Computed values

formula  space group  system  functional  remark  highest optical phonon frequency at Γ [cm-1]
orthorhombic ordered W0.5Mo0.5Pt  Pmmm, #47  -  HSE06 hybrid DFT  without LO-TO splitting  211
OsRuFe2P8  C2/m  +2% uniaxial strain along [001]  r2SCAN meta-GGA  without LO-TO splitting  496
pyrite-type magnesium peroxide  -  -1.5% biaxial strain parallel to (001)  DFT (PBEsol)  without LO-TO splitting  915
rhombohedral ordered Ge0.5Sn2.5C  R3m, #160  -  r2SCAN meta-GGA  without LO-TO splitting  663